Compound  Functional  Remark  Hopping barrier on the upper terrace [eV]  Hopping barrier along the step's foot [eV]  Barrier for descending the step by a hop, from its upper edge [eV]  Ehrlich-Schwoebel barrier by a hop (descent saddle less terrace saddle) [eV]  Barrier for descending the step by exchange, from its upper edge [eV]  Ehrlich-Schwoebel barrier by exchange (descent saddle less terrace saddle) [eV]
single Al adatom at a B-type step on Al(111) with Cu in every other edge site  r²SCAN+rVV10  this method missed its lab check on barriers; the added element's arrangement is assumed  0.157  0.460  0.256  0.170  0.256  0.170
a single Ti adatom at an A step (with a square microfacet) of Pt(111)  RPBE  the same calculation in r2SCAN+rVV10 missed its lab check on barriers  0.196  0.796  0.797  0.630  0.090  -0.077